Computed values

- wurtzite zinc oxide, carbon-for-oxygen substitution, charge 0, spin 1, about C1 symmetry, nucleus: Zn with 3 O at 1.95 to 1.99 Å and 1 C at 2.04 Å, 2.04 Å from the atom with the most spin: PBEsol on HSE06 geometries C_Q(⁶⁷Zn) 8.97 MHz, net spin within the atom's Voronoi cell 0.115 electrons
- monoclinic IGZO (space group P2/m, No. 10), vanadium-for-gallium substitution, Ga and Zn ordered in rows, charge +1, spin 1/2, about Cs symmetry, nucleus: Zn with 4 O at 1.96 to 2.02 Å, 3.25 Å from the atom with the most spin, mean of 2 alike: hybrid DFT (HSE06) C_Q(⁶⁷Zn) -7.55 MHz, asymmetry parameter η 0.64, net spin within the atom's Voronoi cell 0.002 electrons, net s-electron spin within the atom's projector augmented-wave sphere 0.001 electrons, local p-channel spin population (PAW-sphere projection) 0.001 electrons